According to DFT (PBEsol), trigonal calcium copper cadmium phosphide (Ca₃Cu₂Cd₂P₄) (P3̄m1) (lattice parameters set to Ca₃Cu₂Zn₂P₄ values) has a K0 of 96 GPa.
According to MACE-MPA-0 (machine-learned potential), rhombohedral Pb₆SnSSe₆ (R3m) has a K0 of 45 GPa.
At the MACE-MPA-0 (machine-learned potential) level, TaNbRu2Cu4 (Pmm2) shows a K0 of 190 GPa.
At the r2SCAN meta-GGA level, tetragonal Ru₂Co₃PtAl₆ intermetallic (P4/mmm) shows a K0 of 199 GPa.
At the MACE-MPA-0 (machine-learned potential) level, TiMoN2 (R-3m) shows a K0 of 278 GPa.
According to PET-OMat-S (machine-learned potential), hexagonal MnPd₃ intermetallic (P6₃/mmc) has a K0 of 147 GPa.
According to DFT (PBEsol), WMoCo2 (P4/mmm) has a K0 of 295 GPa.
According to DFT (PBEsol), Pd2NiSn (P4/mmm) has a K0 of 181 GPa.
According to DFT (PBEsol), rhombohedral PuGa intermetallic (R3̄m) (remark: not the ground state) has a K0 of 66 GPa.
At the DFT (PBEsol) level, rhombohedral calcium palladium selenide (Ca₄PdSe₆) (R3̄c) shows a K0 of 40 GPa.
According to SevenNet-l3i5 (machine-learned potential), rhombohedral KZnN₃O₆ (R3) (lattice parameters set to KCdN₃O₆ values) (remark: doubtful: a control may not isolate what it is meant to, or may not be quite as described) has a K0 of 12 GPa.
At the DFT (PBEsol) level, tetragonal scandium manganese iron carbide (ScMnFe₂C) (P4/mmm) (remark: doubtful) shows a K0 of 193 GPa.
At the MACE-MPA-0+D3(BJ) (machine-learned potential) level, triclinic Ge₄RuP₄ (P1) shows a K0 of 114 GPa.
According to PET-OMAD-S (machine-learned potential), trigonal cadmium mercury selenide (Cd₂HgSe₃) (P3m1) has a K0 of 51 GPa.
At the r2SCAN meta-GGA level, orthorhombic vanadium titanium arsenide (VTiAs₂) (Pmc2₁) (lattice parameters set to VCrAs₂ values) shows a K0 of 198 GPa.
According to MACE-MPA-0 (machine-learned potential), monoclinic Cu₂Ga₂STe₃ (Pc) (P1 ordering, 42% unlike pairs) has a K0 of 49 GPa.
According to MACE-MPA-0 (machine-learned potential), Eu2NiCuAs2 (P-6m2) has a K0 of 66 GPa.
According to SevenNet-0 (machine-learned potential), tetragonal NaAlSiSe₄ (I4̄) has a K0 of 23 GPa.
At the r2SCAN meta-GGA level, tetragonal ZrVCu₂Sn₄ intermetallic (P4mm) (lattice parameters set to ZrVCu₂Ge₄ values) shows a K0 of 260 GPa.
According to DFT (PBEsol), In6P3AsSb2 (P3m1) has a K0 of 54 GPa.
According to vdW-DF3-opt1, tetragonal Hf₂Pd₂GaBi intermetallic (P4̄m2) has a K0 of 129 GPa.
Measurements on NiS2 (vaesite, Pa-3) find a bulk modulus of 109 GPa (isothermal, linear P-V fit to 4 GPa, static compression). According to rev-vdW-DF2, trigonal nickel disulphide (P3̄m1) has a K0 of 68 GPa.
According to r2SCAN meta-GGA, RuW3Ni2Ag2Al8 (Fmmm) (on the lattice of RuW3Ni2Cu2Al8) has a K0 of 207 GPa.
At the DFT (PBEsol) level, tetragonal tantalum nickel antimonide (TaNi₆Sb) (P4/mmm) shows a K0 of 211 GPa.
According to r2SCAN meta-GGA, Cs2NaFeF6 (Fm-3m) has a K0 of 43 GPa.
At the MACE-MPA-0 (machine-learned potential) level, monoclinic zinc lead tin telluride (ZnPb₂SnTe₄) (P2/m) shows a K0 of 40 GPa.
According to DFT (PBEsol), NbTa2W8 (C2/m) has a K0 of 288 GPa.
At the r2SCAN meta-GGA level, Ti4Ni3 (P6/mmm) shows a K0 of 166 GPa.
At the DFT (PBEsol) level, cubic zirconium niobium nitride (Zr₃NbN) (Pm3̄m) shows a K0 of 162 GPa.
When NbO2 (tetragonal, I41/a) is measured, the bulk modulus is 235.8 GPa (298 K, adiabatic, Hill average from single-crystal constants, ultrasonic pulse). According to DFT (PBEsol), rutile NbO2 (P42/mnm) has a K0 of 254 GPa.
At the DFT (PBEsol) level, rhombohedral MgH₁₂TeO₉ (R3) shows a K0 of 40 GPa.
According to PET-OMat-S (machine-learned potential), tetragonal Ti₂TaCu intermetallic (I4/mmm) has a K0 of 136 GPa.